Computed values

We ran rev-vdW-DF2 on Hf$_{2}$TaS$_{2}$Se$_{4}$ (space group P3m1) (uniaxial [0001] strain of -1.6%) and found that its calculated band gap is 0.0 eV.
When C16 Al$_{2}$Cu is calculated with WC, the calculated band gap is 0.0 eV. Experiment gives it a band gap of 0 eV (Al2Cu type, a metal, no gap).